Simulation summary

crystal, symmetry, theory, surface energy γ [J/m2]
(001) SrAg2S2 surface, I41/amd, r2SCAN meta-GGA, 0.49
(112) chalcopyrite MgSnSb2 surface, -, r2SCAN+rVV10, 0.60